First-principles data

At the r2SCAN+U level, Mn3V2O8 (space group Cmce) shows a splitting (bipolar) of 0.00 eV. According to r2SCAN+U, BaV₃O₈ (space group P2₁/m, no. 11) has a splitting (bipolar) of 0.00 eV. At the r2SCAN+U level, GeV2O6 (space group P-1) shows a splitting (bipolar) of 0.00 eV.